Calculated properties

[r²SCAN] orthorhombic GaN4VZn2 in Pbca: bulk modulus = 176 GPa
[BEEF-vdW against the same mixture relaxed again] RbGd2H2S2 in R-3m, compare: mixture: energy in BEEF-vdW above the mixture of its competing phases = 35 meV per atom